crystal; symmetry; method; computed energy gap [eV]
NaLiGa2S4; I-4; r²SCAN+rVV10; 3.46
LiBeF3 (lithium trifluoroberyllate); Cc; HSE06; 9.95